Computed values

crystal & space group & system & functional & remark & result \\
\hline
HfZrBi & I4mm & - & TM & - & density of states within about 0.2 eV of the Fermi energy 0.912 states/eV per atom; mean carrier speed at the Fermi energy 2.782 10⁵ m/s \\
TiVZn$_{4}$ & #123 & (110) face, t$_{film}$ = 5.8 Å & DFT-HSE06 & doubtful: it includes the strain energy of another functional's geometry & specific surface energy 1.7 J/m² \\
Mg$_{2}$ScPd$_{3}$ & #123 & - & DFT-r2SCAN & - & density of states within about 0.4 eV of the Fermi energy 0.428 states/eV per atom \\
InGa$_{4}$N$_{5}$ & #44 & neutral hydrogen in an interstitial position, relative to the pure elements, supercell of 30 atoms & TM & doubtful: it includes the strain energy of another functional's geometry & formation enthalpy 2.2 eV \\